{"formula": "CuMgKO2", "sg": "P2/c, #13", "xc": "DFT (PBEsol)", "avg. 1NN shell distance (O site) [Å]": 1.833}
{"formula": "C4H6O4", "sg": "P2_1/c, #14", "xc": "r2SCAN+D3(BJ)", "avg. 1NN shell distance (O site) [Å]": 1.326}